Simulation summary

We ran GGA-PBEsol on cubic MgSc2In (space group Fm-3m, cubic) (remark: without LO-TO splitting) and found that its highest-frequency Γ mode without LO–TO splitting is 257 1/cm.